Computed values

With PET-OMAD-S (machine-learned potential), we obtain for SnPbGe2 (P-4m2) a shear modulus (Hill average) of 17.23 GPa, a Young's modulus (Hill average) of 45.67 GPa, an elastic constant C11 of 72.17 GPa, an elastic constant C12 of 23.01 GPa, an elastic constant C13 of 35.77 GPa and an elastic constant C33 of 58.72 GPa. With HSE03, we obtain for the hafnium gallium carbide Hf2GaC (No. 160) a calculated band gap of 0.00 eV. Calculations on dolomite-type SrMgC2O6 (biaxially strained by +2% in the (0001) plane) with GGA-PBEsol yield a static dielectric constant of 9.6. Calculations on ordered In0.2Ga0.8P0.2As0.8 (No. 160) (biaxially strained by -0.75% in the (0001) plane) with r²SCAN+D4 yield an energy relative to the unstrained cell of 1.340 meV/atom and a mean in-plane stress, positive in tension of -1.260 GPa. Calculations on ordered RbAl0.25Ga0.75Si0.5Ge0.5 (No. 44) (+2.4% [001] uniaxial strain, lateral dimensions fixed) with WC yield a calculated band gap of 0.00 eV. Calculations on the cadmium tin antimonide Cd4SnSb (No. 123) (using the Mg4SnSb cell parameters) with revTPSS yield a density of states within about 0.2 eV of the Fermi level of 0.364 states/eV per atom. With HSE06 hybrid DFT, we obtain for VCu3 intermetallic (No. 221) (remark: without LO-TO splitting) a highest zone-center phonon frequency of 247 cm⁻¹. With optB86b-vdW+SOC, we obtain for HfTiPd6Zn4 (I4/mmm) a calculated band gap of 0.00 eV. Calculations on V3Ni (Pm-3n) with r2SCAN meta-GGA yield a density of states within about 0.2 eV of the Fermi level of 1.373 states/eV per atom, a shear modulus (Hill average) of 103.1 GPa, a Young's modulus (Hill average) of 266.8 GPa, an elastic constant C11 of 404.2 GPa, an elastic constant C12 of 120.8 GPa and an elastic constant C44 of 83.19 GPa. With PET-MAD-S 1.6 (machine-learned potential), we obtain for the magnesium lutetium copper phosphide MgLuCuP2 (No. 156) a shear modulus (Hill average) of 44.99 GPa, a Young's modulus (Hill average) of 111.0 GPa, an elastic constant C11 of 166.6 GPa, an elastic constant C12 of 47.94 GPa, an elastic constant C13 of 43.12 GPa and an elastic constant C33 of 74.58 GPa. With r²SCAN+D3(BJ)-ATM, we obtain for CsSbCl6 (caesium hexachloroantimonate) (No. 148) (biaxially strained by +1.2% in the (0001) plane) a static dielectric constant of 5.5. With PET-OMAD-S (machine-learned potential), we obtain for the calcium ruthenium nitride CaRuN (No. 131) a bulk modulus of 122 GPa. Calculations on Ga4NP2As (No. 8) (+2.4% (001) biaxial strain, out-of-plane dimension fixed) with GGA-PBEsol yield a lowest optical phonon at the zone centre (negative if imaginary) of 75.16 cm⁻¹. Calculations on ZrTi2S3Se3 (No. 156) with optB88-vdW yield a density of states within about 0.2 eV of the Fermi level of 0.169 states/eV per atom. With HSE06 hybrid DFT, we obtain for CdHg2ZnTeS3 (Amm2) a volume of 26.5 Å³ per atom. In the lab, unstrained RuO2 (rutile, P42/mnm) shows a highest zone-centre phonon of 716 cm⁻¹ (single crystal, B2g, highest of Raman-active modes only, Raman scattering). Calculations on rutile ruthenia (-2.25% (001) biaxial strain, out-of-plane dimension fixed) with GFN1-xTB (tight binding) (remark: without LO-TO splitting) yield a highest zone-center phonon frequency of 605 cm⁻¹.